Calculated properties

1. niccolite (AsNi), (11-20) face, slab thickness = 7.3 Å: GGA-PBE theoretical bandgap energy 0.00 eV; vs experiment: bulk AsNi (niccolite, P63/mmc): band gap 0 eV (metallic, no gap)